Computed values

Mg3Al5 [Amm2] by DFT-PBEsol => Al–neighbour distance averaged over the 12 closest atoms 2.947 angstrom